Calculated properties

When a C atom (in C4H9O; bonded to 3 H and C; one of 3 alike) of reacted tBuOH (split into C4H9O (on Zr) and H (on O)) on clean monoclinic ZrO2(-111) slab (0.75 nm⁻² coverage) is calculated with HSE06 ΔSCF on r²SCAN+rVV10 geometries (remark: its lab check passed, but had no case like this; other products may be lower), the C 1s core-level binding energy (CLBE, from the surface's pre-adsorption vacuum level, aligned to one measured peak) is 289.64 eV.
We ran DFT-r2SCAN on a free-standing 0.61 nm diameter [100] nanowire of Ru2Si [Pnma] (12 atoms per repeat, as Ru8Si4) (remark: not checked against measurements; magnetic here, unlike the bulk, perhaps spuriously) and found that its E − E_bulk per atom at 0 K is 1.453 eV per atom and its excess energy per unit nominal surface area at 0 K is 2.75 J/m^2.
When gaseous IF (name: iodine monofluoride) is calculated with binary-encounter-Bethe (BEB) theory on G0W0 levels//ωB97X-D3(BJ) (remark: not checked against measurements), the electron energy E_max at peak ionization cross section is 72 eV.
When the gas-phase ligand exchange Cu(dmap)2 + Al(CH3)3 → Cu(dmap)(CH3) + Al(dmap)(CH3)2 (dmap: 1-dimethylamino-2-propoxide) is calculated with ωB97M-V//ωB97X-D3(BJ) (remark: not checked against measurements), the enthalpic barrier at 298 K from infinitely separated reactants along the doublet reaction path is -61.8 kJ mol⁻¹.
We ran r²SCAN+rVV10 on the ligand transfer F* + BCl3 → Cl* + BFCl2, which hands Cl to a top Al atom (originally bonded to 2 O and 2 F; already with 1 Cl in place of as many F) on F-terminated α-Al2O3(0001) (10.2 F/nm²) (simulation cell with a 1.37 nm² cross-section parallel to the surface) (remark: not checked against measurements; the starting surface has a lower form) and found that its adsorption energy of the reactant in the initial state, negative when bound is -0.51 eV, its energy change of reaction, separated reactants to products after desorption is 0.68 eV, its reaction energy from the separated reactants to the adsorbed products, before desorption is 0.34 eV and its desorption energy of the product molecule is 0.34 eV.
We ran HISS on (V_O + F) near the interface of amorphous SiO2 with overlying monoclinic HfO2(001) (d = 0.8 Å from interface 2 into m-HfO2) (remark: one site in one model; a lower state of another sort isn't counted; not checked against measurements) and found that its passivation reaction energy (negative if exothermic) exchanging atoms with F2 molecules (Fermi level at mid-gap of monoclinic HfO2) is -5.71 eV and its passivation reaction energy (negative if exothermic) from HF, releasing 1/2 H2 (Fermi level at mid-gap of monoclinic HfO2) is -2.67 eV.
When an O atom (bonded to 2 In and 1 Ga; 3.16 Å from the defect) at interstitial H (charge -1; as H on metal; nearest metals In at 1.8 Å, In at 2.3 Å, Ga at 2.4 Å, Ga at 2.6 Å and Ga at 2.9 Å) in a-In-Ga-O (cation ratio In:Ga = 3:1) is calculated with LAK on r²SCAN geometries (remark: such values missed their lab check; a learned potential made the glass; it may ionize in a larger cell; usually not the lowest form at this charge), the ¹⁷O quadrupole coupling C_Q (eQV_zz/h) is 4.39 MHz.
We ran HSE06 on r²SCAN geometries on an O atom (neighbours Ga at 1.89 Å (which has 4 O), Ga at 1.93 Å (4 O), Ga at 1.94 Å (4 O); 2.22 Å from the defect) at an O vacancy (charge +2; the missing O was bonded to 3 Ga; nearest metals Ga at 2.2 Å, Ga at 2.3 Å, Ga at 2.4 Å, Ga at 2.9 Å and Ga at 3.3 Å) in a-Ga-Zn-O (cation ratio Ga:Zn = 5:1) (remark: such values missed their lab check; a learned potential made the glass) and found that its ¹⁷O quadrupole coupling C_Q (eQV_zz/h) is 7.37 MHz and its EFG asymmetry parameter η is 0.19.